Compound & System & Theory & Remark & Result \\
\hline
bromine-passivated Si(100)-2×1 surface with one bromine atom on each dimer atom & etch step (*Si)2(*SiBr)SiBr + F2(g) → (*Si)2SiBrF + *SiBrF (F2 breaking the Si-Si dimer bond), cell area 1.18 nm² & r2SCAN+rVV10 & - & length of the new Si-F bond in the product (shorter of two) 1.65 Å; length of the new Si-F bond in the product (longer of two) 1.65 Å \\
amorphous SiO2 with 1.4 free OH per nm² & etch step (*O)3SiF + HF(g) + NH3(g) → (*O)2SiF2 + *OH + NH3(g) (HF breaking the Si-O back bond, with NH3 as the proton's relay), at the Si that starts bonded to F at 1.58, O at 1.62, O at 1.64 and O at 1.66 Å, whose 1.66 Å bond breaks, 1.45 nm² cell & r2SCAN+rVV10 & one patch of a glass that a learned potential made; one site of one small amorphous model; other bonds change too; the surface is metastable, as it has a lower form & length of the new Si-F bond in the product 1.59 Å; length of the new O-H bond in the product 0.96 Å \\